First-principles data

Formula	Space group	System	Theory	Result
Ta4NbMo3	Pmmm	neutral Ta vacancy (V_{Ta}) (next to 6 Mo, 2 Nb and 6 Ta), pure-element reservoirs, 32-atom supercell	r2SCAN+SOC	formation energy 4.20 eV
InGa3V4O16	C2	-	DFT (r2SCAN)	energy of mixing from InVO4 and GaVO4 in the P2/c structure 13.23 meV/atom